Computed values

cubic Ta₆AlSi in No. 200 by DFT-PBE -> electronic density of states near the Fermi level (within about 0.2 eV) 1.271 states/eV per atom
trigonal HfTiVN₃ in No. 156, +1.6% biaxial strain in the (10-10) plane by DFT-r2SCAN -> electronic density of states near the Fermi level (within about 0.2 eV) 0.491 states/eV per atom, mean in-plane stress σ∥ (positive = tensile) 8.581 GPa
LaAg2 in Imma, +1% biaxial strain in the (010) plane by PBEsol+D3(BJ) -> electronic density of states near the Fermi level (within about 0.2 eV) 0.843 states/eV per atom
tetragonal Al₂O₂Se in No. 139 by DFT-r2SCAN -> electronic density of states near the Fermi level (within about 0.2 eV) 0.130 states/eV per atom
rhombohedral MnCoPt₄Al₂ in No. 166 by DFT-PBE -> electronic density of states near the Fermi level (within about 0.2 eV) 0.793 states/eV per atom, spin polarization near the Fermi level -47.34 %, highest spin moment of any atom 3.635 Bohr magnetons
tetragonal BaNi₂P₂ in No. 139 by DFT-PBE -> electronic density of states near the Fermi level (within about 0.2 eV) 0.737 states/eV per atom
RhPtCd4 in I4/mmm by DFT-PBE (remark: doubtful: the k-mesh, or the interpolation on it, may be too coarse) -> electronic density of states near the Fermi level (within about 0.2 eV) 0.353 states/eV per atom
orthorhombic Zr₃CN₂ in No. 71, +2.4% shear strain between [001] and [010] by DFT-PBEsol -> electronic density of states near the Fermi level (within about 0.2 eV) 0.284 states/eV per atom, E(ε) − E(0) 3.285 meV atom⁻¹, shearing stress 3.598 GPa
tetragonal HfNbN₂ in No. 141 by DFT-PBE -> electronic density of states near the Fermi level (within about 0.2 eV) 0.451 states/eV per atom
SrZn2N2 in P2/m, +1.6% uniaxial strain along [100], other dimensions held by DFT-r2SCAN -> electronic density of states near the Fermi level (within about 0.2 eV) 0.172 states/eV per atom, E(ε) − E(0) 1.395 meV atom⁻¹, tension-positive uniaxial stress 2.006 GPa
trigonal In₃NPAs in No. 156, +4.5% biaxial strain in the (0001) plane by revPBE -> electronic density of states near the Fermi level (within about 0.2 eV) 0.086 states/eV per atom
rhombohedral Pt₃CoAl₄ in No. 146 by DFT-PBEsol -> electronic density of states near the Fermi level (within about 0.2 eV) 0.586 states/eV per atom
WMo5 in P2/m by DFT-PBE -> electronic density of states near the Fermi level (within about 0.2 eV) 0.552 states/eV per atom
tetragonal MoCSi in No. 107, +3% biaxial strain in the (001) plane by optB88-vdW -> electronic density of states near the Fermi level (within about 0.2 eV) 0.727 states/eV per atom, average band velocity magnitude at EF 4.049 10⁵ m/s
hexagonal Pt₆GeSi₂ in No. 174, +1% uniaxial strain along [0001] by SCAN -> electronic density of states near the Fermi level (within about 0.2 eV) 0.199 states/eV per atom
rhombohedral SnSeTe in No. 160, on the lattice of MoSeTe by rev-vdW-DF2 -> electronic density of states near the Fermi level (within about 0.2 eV) 0.647 states/eV per atom, average band velocity magnitude at EF 7.200 10⁵ m/s
rhombohedral VWN₂ in No. 166, on the lattice of ZrWN2 by DFT-r2SCAN -> electronic density of states near the Fermi level (within about 0.2 eV) 0.536 states/eV per atom, average band velocity magnitude at EF 3.687 10⁵ m/s, spin polarization near the Fermi level 29.36 %, highest spin moment of any atom 2.069 Bohr magnetons
cubic ordered Ba₀.₅Sr₀.₅In₃ in No. 225 by DFT-r2SCAN (remark: doubtful) -> electronic density of states near the Fermi level (within about 0.2 eV) 0.510 states/eV per atom
hexagonal Ag₃Ni₂In in No. 187 by DFT-r2SCAN -> electronic density of states near the Fermi level (within about 0.2 eV) 0.580 states/eV per atom
ZrV2N3 in P-3m1 by DFT-PBEsol -> electronic density of states near the Fermi level (within about 0.2 eV) 0.676 states/eV per atom
monoclinic Li₄MgPbO₄ in No. 12 by DFT-r2SCAN -> electronic density of states near the Fermi level (within about 0.2 eV) 0.108 states/eV per atom
hexagonal PdNi₂ in No. 194 by DFT-PBEsol -> electronic density of states near the Fermi level (within about 0.2 eV) 2.023 states/eV per atom, spin polarization near the Fermi level -80.10 %, highest spin moment of any atom 0.834 Bohr magnetons
tetragonal Hf₂TiMoN₄ in No. 99 by DFT-PBEsol -> electronic density of states near the Fermi level (within about 0.2 eV) 0.488 states/eV per atom
tetragonal BaZr₃O₆ in No. 123 by RPBE -> electronic density of states near the Fermi level (within about 0.2 eV) 0.534 states/eV per atom
SiSn in Cm by SCAN -> electronic density of states near the Fermi level (within about 0.2 eV) 0.033 states/eV per atom
rhombohedral MoFe in No. 166 by DFT-PBE (remark: not the ground state) -> electronic density of states near the Fermi level (within about 0.2 eV) 1.256 states/eV per atom, average band velocity magnitude at EF 3.956 10⁵ m/s, spin polarization near the Fermi level -15.14 %, highest spin moment of any atom 1.600 Bohr magnetons
orthorhombic TaMo in No. 65 by DFT (LDA) -> electronic density of states near the Fermi level (within about 0.2 eV) 0.723 states/eV per atom
monoclinic Ni₂Cu₃ in No. 12, +2% biaxial strain in the (001) plane by SCAN (remark: doubtful) -> electronic density of states near the Fermi level (within about 0.2 eV) 0.743 states/eV per atom
hexagonal ThAu₂ in No. 191, at 4.5 GPa by r2SCAN+SOC -> electronic density of states near the Fermi level (within about 0.2 eV) 0.524 states/eV per atom, average band velocity magnitude at EF 5.136 10⁵ m/s
monoclinic MnFePt₂Ni₄ in No. 12, +2.25% uniaxial strain along [001], other dimensions held by DFT-PBEsol -> electronic density of states near the Fermi level (within about 0.2 eV) 0.740 states/eV per atom, spin polarization near the Fermi level -40.95 %, highest spin moment of any atom 3.440 Bohr magnetons
rhombohedral SrRu₂ZrO₆ in No. 155, on the lattice of SrFe2ZrO6 by DFT-PBEsol -> electronic density of states near the Fermi level (within about 0.2 eV) 0.656 states/eV per atom, spin polarization near the Fermi level -18.37 %, highest spin moment of any atom 0.333 Bohr magnetons
trigonal Cd₃PSb in No. 156, at 2 GPa by DFT-PBE -> electronic density of states near the Fermi level (within about 0.2 eV) 0.264 states/eV per atom